wurtzite MgO with 2 Zn for Mg in 16 formula units, one quasi-random cell, stress-free, space group P2/m | r2SCAN+rVV10 (remark: not checked against measurements; the wurtzite cell's phonons weren't tested) | smallest lattice constant: 3.469 Å | intermediate unit-cell length: 3.470 Å | largest unit cell length: 4.191 Å | volume per f.u.: 21.85 Å^3 | maximum atomic offset with respect to the ideal structure: 0.48 Å